α-Al2O3 (R-3c), Ge on Al's site, charge -3, Ge relaxed off the site / PBEsol / on-site force constant of Ge along the softest direction 15.8 eV/Å² / intermediate principal value of the onsite force-constant tensor Φii of the germanium atom 16.3 eV/Å² / on-site force constant of Ge along the stiffest direction 16.3 eV/Å²